First-principles data

* InGaZnO4 (indium gallium zinc oxide) (P2/m), O interstitial, Ga and Zn ordered in rows, charge -1, spin 1/2, about Cs symmetry, nucleus: Ga with 5 O at 1.82 to 2.09 Å, 3.35 Å from the atom with the most spin: HSE06 hybrid DFT (remark: this charge is never the stable one; the state is in doubt) quadrupole coupling eQVzz/h of ⁶⁹Ga 16.6 MHz, field-gradient asymmetry η 0.50, net spin on the atom (in its Voronoi cell) -0.003 electrons, net s spin on the atom (in its PAW sphere) -0.003 electrons, net p spin on the atom (in its PAW sphere) -0.003 electrons, net d spin on the atom (in its PAW sphere) 0.003 electrons
* GaN (gallium mononitride), Si dopant on a N site, charge 0, spin 1/2, about C1 symmetry, nucleus: Ga with 4 N at 1.93 to 1.95 Å, 4.94 Å from the atom with the most spin: r²SCAN on HSE06 geometries quadrupole coupling eQVzz/h of ⁶⁹Ga -3.68 MHz, net spin on the atom (in its Voronoi cell) 0.006 electrons
* monoclinic gallia, Co dopant on a Ga site, charge -1, spin 3/2, on the Ga site with 6 O at a mean 2.00 Å, about Cs symmetry, nucleus: Ga with 4 O at 1.81 to 1.87 Å, 3.34 Å from the atom with the most spin, mean of 2 alike: HSE06 hybrid DFT quadrupole coupling eQVzz/h of ⁶⁹Ga 19.4 MHz, field-gradient asymmetry η 0.27, net spin on the atom (in its Voronoi cell) 0.003 electrons, net p spin on the atom (in its PAW sphere) 0.001 electrons, net d spin on the atom (in its PAW sphere) 0.001 electrons